{"formula": "Pd3B", "sg": "Pnma", "xc": "r²SCAN", "T_c (μ* = 0.10) [K]": 0.00, "T_c (μ* = 0.16) [K]": 0.00}
{"formula": "ThNiSi", "sg": "I4_1md", "xc": "PBEsol + SOC", "T_c (μ* = 0.10) [K]": 3.7, "T_c (μ* = 0.16) [K]": 1.7}
{"formula": "LaPtGe", "sg": "I4_1md", "xc": "r²SCAN", "T_c (μ* = 0.10) [K]": 7.1, "T_c (μ* = 0.16) [K]": 4.7}
{"formula": "BaPtSi3", "sg": "I4mm", "xc": "r²SCAN", "T_c (μ* = 0.10) [K]": 3.3, "T_c (μ* = 0.16) [K]": 1.1}
{"formula": "Mg (magnesium metal)", "sg": "Im-3m", "xc": "r²SCAN", "T_c (μ* = 0.10) [K]": 0.26, "T_c (μ* = 0.16) [K]": 0.00}
{"formula": "HfAuGa", "sg": "P-6m2", "xc": "PBEsol + SOC", "T_c (μ* = 0.10) [K]": 0.00, "T_c (μ* = 0.16) [K]": 0.00}
{"formula": "BaPtP", "sg": "P213", "xc": "PBEsol + SOC", "T_c (μ* = 0.10) [K]": 0.35, "T_c (μ* = 0.16) [K]": 0.00}
{"formula": "Ca2Pt3CuSi4", "sg": "P-4m2", "xc": "r²SCAN", "T_c (μ* = 0.10) [K]": 2.1, "T_c (μ* = 0.16) [K]": 0.78}